Simulation summary

Cs2PSe5 (P-1), p-type carriers / r2SCAN with spin–orbit coupling / highest power factor over relaxation time (300 K) 5.2 ×10¹⁰ W/(m K² s) / highest power factor over relaxation time (600 K) 5.8 ×10¹⁰ W/(m K² s) / highest power factor over relaxation time (900 K) 6.3 ×10¹⁰ W/(m K² s)
Al2BiSb (I-42d), negative charge carriers (e⁻) / r2SCAN with spin–orbit coupling (remark: The undoped crystal's own electrons and holes change the coefficient by 10 μV/K or more up to 10¹⁸ per cm³ at 900 K, and the second set's often at heavier doping and lower temperature too. Those values hang on the gap, and on giving electrons and holes the same relaxation time. r2SCAN usually makes a gap too narrow. HSE06 gives these bands a gap of 0.86 eV) / highest power factor over relaxation time (with a coefficient of at least 100 microvolt per K, 300 K) 22 ×10¹⁰ W/(m K² s)
Ga3AsTe2Se (Cm), p-type carriers / HSE06 with spin–orbit coupling / highest power factor over relaxation time (300 K) 4.7 ×10¹⁰ W/(m K² s) / highest power factor over relaxation time (600 K) 15 ×10¹⁰ W/(m K² s) / highest power factor over relaxation time (900 K) 27 ×10¹⁰ W/(m K² s)
KZn2(BO3)Br2 (R32), electrons / HSE06 with spin–orbit coupling / highest power factor over relaxation time (300 K) 2.7 ×10¹⁰ W/(m K² s) / highest power factor over relaxation time (600 K) 7.6 ×10¹⁰ W/(m K² s) / highest power factor over relaxation time (900 K) 14 ×10¹⁰ W/(m K² s)
Ba3Ta2S8 (P2/m), p-type carriers / r2SCAN with spin–orbit coupling (remark: The undoped crystal's own electrons and holes change the coefficient by 10 μV/K or more up to 10¹⁸ per cm³ at 900 K, and the second set's often at heavier doping and lower temperature too. Those values hang on the gap, and on giving electrons and holes the same relaxation time. r2SCAN usually makes a gap too narrow. HSE06 gives these bands a gap of 1.36 eV) / highest power factor over relaxation time (300 K) 3.9 ×10¹⁰ W/(m K² s) / highest power factor over relaxation time (600 K) 7.7 ×10¹⁰ W/(m K² s) / highest power factor over relaxation time (900 K) 14 ×10¹⁰ W/(m K² s)
Li4Ca2MgSi2N6 (C2/m), p-type carriers / r2SCAN with spin–orbit coupling / highest power factor over relaxation time (300 K) 18 ×10¹⁰ W/(m K² s) / highest power factor over relaxation time (600 K) 32 ×10¹⁰ W/(m K² s) / highest power factor over relaxation time (900 K) 37 ×10¹⁰ W/(m K² s)
SrLuCuS3 (Cmcm), p-type carriers / r2SCAN with spin–orbit coupling / highest power factor over relaxation time (300 K) 9.4 ×10¹⁰ W/(m K² s) / highest power factor over relaxation time (600 K) 25 ×10¹⁰ W/(m K² s) / highest power factor over relaxation time (900 K) 36 ×10¹⁰ W/(m K² s)
ZrNiGe half-Heusler, p-type carriers / r2SCAN with spin–orbit coupling (remark: The undoped crystal's own electrons and holes change the coefficient by 10 μV/K or more up to 10¹⁸ per cm³ at 600 K and up to 10¹⁹ at 900 K, and the second set's often at heavier doping and lower temperature too. Those values, of which some even have their sign reversed, hang on the gap, and on giving electrons and holes the same relaxation time. HSE06 gives these bands a gap of 0.82 eV) / highest power factor over relaxation time (300 K) 21 ×10¹⁰ W/(m K² s) / highest power factor over relaxation time (600 K) 53 ×10¹⁰ W/(m K² s) / highest power factor over relaxation time (900 K) 90 ×10¹⁰ W/(m K² s)
AgIr(SO4)2 (C2/m), negative charge carriers (e⁻) / r2SCAN with spin–orbit coupling / highest power factor over relaxation time (300 K) 28 ×10¹⁰ W/(m K² s) / highest power factor over relaxation time (600 K) 46 ×10¹⁰ W/(m K² s) / highest power factor over relaxation time (900 K) 52 ×10¹⁰ W/(m K² s)
CaAg2GeSe4 (I222), electrons / r2SCAN with spin–orbit coupling (remark: The undoped crystal's own electrons and holes change the coefficient by 10 μV/K or more up to 10¹⁸ per cm³ at 300 K, up to 10¹⁹ at 600 K and up to 10²⁰ at 900 K, and the second set's often at heavier doping and lower temperature too. Those values hang on the gap, and on giving electrons and holes the same relaxation time. r2SCAN usually makes a gap too narrow. HSE06 gives these bands a gap of 0.63 eV) / highest power factor over relaxation time (with a coefficient of at least 100 microvolt per K, 300 K) 4.9 ×10¹⁰ W/(m K² s) / highest power factor over relaxation time (with a coefficient of at least 100 microvolt per K, 600 K) 14 ×10¹⁰ W/(m K² s) / highest power factor over relaxation time (with a coefficient of at least 100 microvolt per K, 900 K) 35 ×10¹⁰ W/(m K² s)
SrZnTeO5 (C2/c), holes / HSE06 with spin–orbit coupling / highest power factor over relaxation time (300 K) 23 ×10¹⁰ W/(m K² s) / highest power factor over relaxation time (600 K) 34 ×10¹⁰ W/(m K² s) / highest power factor over relaxation time (900 K) 35 ×10¹⁰ W/(m K² s)
Cd2Si2AsP3 (C2), negative charge carriers (e⁻) / HSE06 with spin–orbit coupling / highest power factor over relaxation time (with a coefficient of at least 100 microvolt per K, 300 K) 2.6 ×10¹⁰ W/(m K² s) / highest power factor over relaxation time (with a coefficient of at least 100 microvolt per K, 600 K) 21 ×10¹⁰ W/(m K² s) / highest power factor over relaxation time (with a coefficient of at least 100 microvolt per K, 900 K) 50 ×10¹⁰ W/(m K² s)